Calculated properties

HISS gives the (100) surface of NaO2Cl (C2/c) (11.6 Å film) an E_vac − E_VBM of 6.85 eV.
DD-r2SCANH predicts that cubic spinel ZnGa2O4 has a computed width of the largest electronic gap close to EF of 5.633 eV and a computed electronic gap between occupied and empty levels of 5.633 eV.
r2SCAN meta-GGA gives a neutral Zn monovacancy (9-fold site) in MgScZn3 (P2_1/m) (40-atom cell, from the pure elements) an E_form of 1.11 eV.
DFT (PBEsol) gives CoPtNiCuAl4 (I4mm) a total magnetic moment per atom of 0.10 μB per atom.
As measured, bulk BaZnOS (orthorhombic) has a band gap of 3.9 eV. HSE06 hybrid DFT gives the (11-20) surface of BaZnOS (P3m1) (6.0 Å film) a computed band gap of 3.47 eV.
HLE17 gives HfTi2SiO8 (Cmm2) a computed width of the largest electronic gap close to EF of 1.954 eV and a computed electronic gap between occupied and empty levels of 1.954 eV.
SOGGA gives Pd2Co2Ni2SiGe2 (Pm) an atomic volume of 12.3 A^3/atom.
MACE-MPA-0 (machine-learned potential) gives Zn substituting for Cu in Ag2CuTaTe4 (P-42m) (1 in 4) a ΔE_sub of -0.20 eV.